| compound | symmetry | system | method | remark | result |
|---|---|---|---|---|---|
| diamond cubic Si | Fd$\bar{3}$m | $\mathrm{Re_{i}}$, net spin moment: 1 μB for charge 0, 2 μB for charge -1 | HSE06 + one-dimensional multiphonon theory | the spin is unsure; such values missed their lab check badly, and real capture can be far faster | direct multiphonon capture cross-section at 300 K (electron capture at charge 0) 6.3e-16 cm²; direct multiphonon capture cross-section at 150 K (electron capture at charge 0) 7.9e-16 cm²; direct multiphonon capture cross-section at 450 K (electron capture at charge 0) 5.4e-16 cm²; direct multiphonon capture coefficient at 300 K (electron capture at charge 0) 1.3e-08 cm³/s; activation energy of the capture cross-section near 300 K (electron capture at charge 0) -0.01 eV |
| w-GaN:Sc with Sc at 25% of cation sites, filling adjacent (0001) cation layers successively | - | no applied stress or strain, Ga$_{36}$Sc$_{12}$N$_{48}$ cell, mono-domain | r2SCAN+rVV10 | not checked against measurements | elastic constant C11 312 GPa; elastic constant C12 123 GPa; elastic constant C13 109 GPa; elastic constant C33 322 GPa; elastic constant C44 53 GPa |
| gas-phase reaction Ge(NMe2) → Ge + NMe2 | - | - | a collision-limit estimate on PBE0-D3(BJ) | not checked against measurements | log10 of an upper bound on the high-pressure rate constant in s⁻¹ (200 °C) -16.5; log10 of an upper bound on the high-pressure rate constant in s⁻¹ (300 °C) -10.7; log10 of an upper bound on the high-pressure rate constant in s⁻¹ (400 °C) -6.7 |
| ZrN | Fm-3m | Ti migration by the vacancy mechanism, on Zr's site, paired with a vacancy of Zr, rich limits set by the pure elements or spontaneous vacancies, ignoring other compounds | RPBE on r2SCAN geometries | the same calculation in r2SCAN missed its lab check; diffusion in real samples may be far faster | activation energy of diffusion with equilibrium vacancies (Zr-rich) 5.55 eV; activation energy of diffusion with equilibrium vacancies (N-rich) 3.58 eV |
| a Ge dangling bond (backed by two Ge and one O) near the interface of Al2O3 on Ge(001) | - | 0.3 Å into the Ge from interface 2, the lower (001) face of Ge against Al2O3, total charge 0, reaction: Ge• + H2 → Ge-H + H | LC-ωPBE | one path at one site in one model; the released atom ends up bonded, not free; an end point may not be fully relaxed; not checked against measurements | energy of the final state relative to the neutral dangling bond alone and H2 in the gas 0.28 eV; reaction energy from separated reactants to separated products 1.35 eV |
| amorphous Ga-Zn-O with Ga:Zn = 1:1 | - | O atom (bonded to 2 Ga and 2 Zn at 1.85 to 2.11 Å), quenched, defect-free, sample ID 2 | LAK on r2SCAN geometries | such values missed their lab check; a learned potential made the glass | quadrupole coupling C_Q of ¹⁷O 1.75 MHz |
| amorphous oxide with a metal composition of In:Ga:Zn = 1:1:2 | - | O atom (bonded to 2 Ga and 1 Zn; 2.99 Å from the defect) at an O vacancy holding one H (charge +1; as H on metal; the missing O was bonded to 2 Ga and 1 Zn; nearest metals Ga at 1.8 Å, Ga at 2.1 Å, Ga at 3.2 Å, Zn at 3.4 Å and Zn at 3.4 Å) | r2SCAN meta-GGA | such values missed their lab check; a learned potential made the glass; includes a lasting rearrangement of the glass | quadrupole coupling C_Q of ¹⁷O 5.00 MHz; field-gradient asymmetry η 0.69 |
| the gas-phase reaction SiH3Me + NH3 → SiH3(NH2) + CH4 | - | - | ωB97M(2)//PBE0-D3(BJ) | - | reaction enthalpy at 298 K -47.4 kJ/mol |